Computed values

* rhombohedral Br6 Ca1 In2 Sr1 (space group R3): r²SCAN+rVV10 distance to the next valence band 0.03 eV
* monoclinic CH2HgN5 (space group P21/c): r²SCAN+rVV10 mean Bader basin volume (Hg) 26.9 Å³, mean Bader basin volume (C) 4.7 Å³, mean Bader basin volume (N) 13.1 Å³, mean Bader basin volume (H) 3.3 Å³
* monoclinic Br3 Ce1 Y1 (space group C2/m): r²SCAN+rVV10 energy above hull 36 meV/atom, cohesive energy 4.37 eV/atom, density 4.96 g/cm³
* ZnInPS (space group R3m): r²SCAN quadrupole coupling size (S) 1.09 MHz, highest NQR line (S) 0.546 MHz
* monoclinic Cu1 Fe1 I1 O6 (space group Pc): r²SCAN energy above hull 19 meV/atom, cohesive energy 3.73 eV/atom, density 5.86 g/cm³, formation energy with spin-orbit coupling -0.731 eV/atom
* tetragonal S4 Y2 Yb1 (space group I-42d): r²SCAN mean electron mass 0.63 m_e
* rhombohedral Ir1 Pd1 Te6 (space group R-3): r²SCAN+rVV10 electrons per atom (filled shells, Pd 4d) 9.1, band centre from the Fermi level (filled shells, Pd 4d) -4.07 eV, electrons per atom (filled shells, Ir 5d) 8.0, band centre from the Fermi level (filled shells, Ir 5d) -3.41 eV, electrons per atom (filled shells, Te 5s) 1.9, band centre from the Fermi level (filled shells, Te 5s) -11.69 eV
* tetragonal Ir1 Rh4 V5 (space group P4/mmm): r²SCAN interband ε2 (3 eV) 25, interband ε2 (5 eV) 10